monoclinic HfO2 (P21/c), vanadium (V, which isn't a vacancy) on Hf's site, net spin 1 μB at charge 0 and 2 μB at charge -1 by r2SCAN + one-dimensional multiphonon theory with HSE06 coupling (remark: the host also self-traps holes; from an extrapolated curve; other routes probably dominate; such values missed their lab check badly, and real capture can be far faster) => direct multiphonon capture cross-section at 300 K (hole capture at charge -1) 3e-17 cm²
diamond-cubic germanium, lattice vacancy, spin magnetic moments of 0 and 1 μB in charge states 0 and -1, respectively by HSE06 + one-dimensional multiphonon theory (remark: the spin is unsure; the carrier changes its orbital on the way; from an extrapolated curve; other routes probably dominate; such values missed their lab check badly, and real capture can be far faster) => direct multiphonon capture cross-section at 300 K (hole capture at charge -1) 1.3e-17 cm², direct multiphonon capture cross-section at 150 K (hole capture at charge -1) 7.4e-20 cm², direct multiphonon capture cross-section at 450 K (hole capture at charge -1) 1.5e-16 cm², direct multiphonon capture coefficient at 300 K (hole capture at charge -1) 2.5e-10 cm³/s, activation energy of the capture cross-section near 300 K (hole capture at charge -1) 0.17 eV
wurtzite ZnO (P63mc), Ag on Zn's site, net spin 2 μB at charge +1 and 1 μB at charge 0 by HSE06 + one-dimensional multiphonon theory (remark: such values missed their lab check badly, and real capture can be far faster) => direct multiphonon capture cross-section at 300 K (hole capture at charge 0) 5.6e-15 cm², direct multiphonon capture cross-section at 150 K (hole capture at charge 0) 7.5e-15 cm², direct multiphonon capture cross-section at 450 K (hole capture at charge 0) 4.7e-15 cm², direct multiphonon capture coefficient at 300 K (hole capture at charge 0) 5e-08 cm³/s, activation energy of the capture cross-section near 300 K (hole capture at charge 0) -0.01 eV
monoclinic HfZrO4 (HZO) (Pc), copper-on-hafnium substitution, spin magnetic moments of 3 and 2 μB in charge states 0 and -1, respectively by HISS + one-dimensional multiphonon theory with HSE06 coupling (remark: the same atoms are lower as another defect; the spin is unsure; a lower electronic state was found; a real capture probably passes through an excited state; the host also self-traps holes; from an extrapolated curve; near or past the s-wave limit, so it only shows fast capture; such values missed their lab check badly, and real capture can be far faster) => direct multiphonon capture cross-section at 300 K (hole capture at charge -1) 9.7e-14 cm²
3C-gallium phosphide, pair made of a zinc-on-gallium substitution and an oxygen-on-phosphorus substitution, spin magnetic moments of 1 and 0 μB in charge states -1 and -2, respectively by DD-r2SCAN + one-dimensional multiphonon theory with HSE06 coupling (remark: one charge is never the lowest (negative U); the pair isn't bound at some charges; one vibration describes it poorly; from an extrapolated curve; other routes probably dominate; such values missed their lab check badly, and real capture can be far faster) => direct multiphonon capture cross-section at 300 K (hole capture at charge -2) 1.3e-19 cm²
4H-silicon carbide, sulfur-on-carbon substitution, at a hexagonal (h) C lattice site, total spin moment 0 μB in the +2 charge state and 1 μB in the +1 charge state by r2SCAN + one-dimensional multiphonon theory with HSE06 coupling (remark: from an extrapolated curve; near or past the s-wave limit, so it only shows fast capture; such values missed their lab check badly, and real capture can be far faster) => direct multiphonon capture cross-section at 300 K (electron capture at charge +2) 7e-13 cm²
alpha-Al2O3 (R-3c), S on O's site, net spin 0 μB at charge +2 and 1 μB at charge +1 by HISS + one-dimensional multiphonon theory with HSE06 coupling (remark: one charge is never the lowest (negative U); a lower electronic state was found; one vibration describes it poorly; other routes probably dominate; such values missed their lab check badly, and real capture can be far faster) => direct multiphonon capture cross-section at 300 K (electron capture at charge +2) 6.1e-24 cm²
InGaZnO4 (P2/m), interstitial Ga, with its cations ordered, net spin 1 μB at charge +2 and 0 μB at charge +1, in a metastable form at charge +1 by DD-r2SCAN + one-dimensional multiphonon theory with HSE06 coupling (remark: one charge is never the lowest (negative U); the same atoms are lower as another defect; near or past the s-wave limit, so it only shows fast capture; such values missed their lab check badly, and real capture can be far faster) => direct multiphonon capture cross-section at 300 K (electron capture at charge +2) 9.1e-12 cm²
diamond cubic silicon, substitutional molybdenum atom, spin magnetic moments of 2 and 1 μB in charge states 0 and -1, respectively by DD-r2SCAN + one-dimensional multiphonon theory with HSE06 coupling (remark: such values missed their lab check badly, and real capture can be far faster) => direct multiphonon capture cross-section at 300 K (electron capture at charge 0) 1.7e-15 cm²
monoclinic gallium oxide, oxygen divacancy, at O sites with 3 Ga neighbors (average 1.91 Å) and 4 Ga neighbors (average 2.01 Å), spin moment 1 μB in the +3 charge state and 0 μB in the +2 charge state, with the +2 charge state in a metastable structure by HSE06 + one-dimensional multiphonon theory (remark: one charge is never the lowest (negative U); the pair isn't bound at some charges; the host also self-traps holes; the repulsion is overstated; such values missed their lab check badly, and real capture can be far faster) => direct multiphonon capture cross-section at 300 K (hole capture at charge +2) 2.9e-24 cm², direct multiphonon capture cross-section at 450 K (hole capture at charge +2) 5.5e-23 cm², direct multiphonon capture coefficient at 300 K (hole capture at charge +2) 1.8e-17 cm³/s, activation energy of the capture cross-section near 300 K (hole capture at charge +2) 0.20 eV
wurtzite gallium nitride (P6_3mc), pair made of a vacant gallium site and a tin-on-gallium substitution, spin magnetic moments of 2 and 1 μB in charge states 0 and -1, respectively by r2SCAN + one-dimensional multiphonon theory with HSE06 coupling (remark: from an extrapolated curve; other routes probably dominate; such values missed their lab check badly, and real capture can be far faster) => direct multiphonon capture cross-section at 300 K (hole capture at charge -1) 2.2e-16 cm²
diamond (carbon), substitutional osmium atom, spin magnetic moments of 1 and 0 μB in charge states +1 and 0, respectively by HSE06 + one-dimensional multiphonon theory (remark: from an extrapolated curve; other routes probably dominate; such values missed their lab check badly, and real capture can be far faster) => direct multiphonon capture cross-section at 300 K (hole capture at charge 0) 2.2e-23 cm², direct multiphonon capture cross-section at 150 K (hole capture at charge 0) 3e-23 cm², direct multiphonon capture cross-section at 450 K (hole capture at charge 0) 2.2e-23 cm², direct multiphonon capture coefficient at 300 K (hole capture at charge 0) 3.3e-16 cm³/s, activation energy of the capture cross-section near 300 K (hole capture at charge 0) -0.01 eV
monoclinic zirconia, interstitial hydrogen atom, spin state with total moment 1 μB for defect charge 0 and 0 μB for defect charge -1, metastable form of the defect at charge -1 by DD-r2SCAN + one-dimensional multiphonon theory with HSE06 coupling (remark: one charge is never the lowest (negative U); a lower electronic state was found; near or past the s-wave limit, so it only shows fast capture; such values missed their lab check badly, and real capture can be far faster) => direct multiphonon capture cross-section at 300 K (electron capture at charge 0) 4.4e-14 cm²
β-silicon nitride (P6_3/m), interstitial iron atom, spin magnetic moments of 3 and 2 μB in charge states +1 and 0, respectively by DD-r2SCAN + one-dimensional multiphonon theory with HSE06 coupling (remark: other routes probably dominate; such values missed their lab check badly, and real capture can be far faster) => direct multiphonon capture cross-section at 300 K (electron capture at charge +1) 3.8e-20 cm²
orthorhombic Si2N2O (disilicon dinitride oxide) (Cmc2_1), zinc-on-silicon substitution, spin magnetic moments of 1 and 0 μB in charge states -1 and -2, respectively by DD-r2SCAN + one-dimensional multiphonon theory with HSE06 coupling (remark: from an extrapolated curve; other routes probably dominate; such values missed their lab check badly, and real capture can be far faster) => direct multiphonon capture cross-section at 300 K (hole capture at charge -2) 4e-18 cm²
CuAu-I ordered InGaAs2, niobium-on-gallium substitution, spin magnetic moments of 1 and 2 μB in charge states +1 and 0, respectively by HSE06 + one-dimensional multiphonon theory (remark: other routes probably dominate; depends on where the coupling is taken; such values missed their lab check badly, and real capture can be far faster) => direct multiphonon capture cross-section at 300 K (hole capture at charge 0) 4.7e-20 cm², direct multiphonon capture cross-section at 150 K (hole capture at charge 0) 8.3e-21 cm², direct multiphonon capture cross-section at 450 K (hole capture at charge 0) 1.3e-19 cm², direct multiphonon capture coefficient at 300 K (hole capture at charge 0) 8.3e-13 cm³/s, activation energy of the capture cross-section near 300 K (hole capture at charge 0) 0.07 eV